First-principles data

r²SCAN+U run on Ag₂Ni₃F₈ (silver nickel fluoride) in C2/m, monoclinic finished: effective mass of holes in a direction inclined at 24° to [101̄] = 8.9 mₑ, effective mass of holes in a direction inclined at 19° to [101] = 18 mₑ, m_h* (∥ b) = 22 mₑ
HSE06 run on AsN₂H₆ in P1̄, triclinic finished: computed energy band gap = 0.60 eV